Computed values

formula, case, functional, remark, Nb···O separation of the attacked centre and the leaving atom [Å], r(Nb_attacked–H_mol) for the molecule's attacking atom [Å], attacking hydrogen–transferred hydrogen separation [Å], d(O_leaving–H_transferred) [Å]
vitreous Nb2O5, "reaction Nb-O + H2 → Nb-H + H-O of one molecule with one Nb-O bond, before reaction, molecule next to a 1.86 Å scissile bond chosen as representative, where the attacked niobium has 6 O ligands and the leaving oxygen binds 2 Nb at 145° to the bond", r²SCAN+rVV10, a learned potential made the glass, 1.86, 3.08, 0.74, 2.76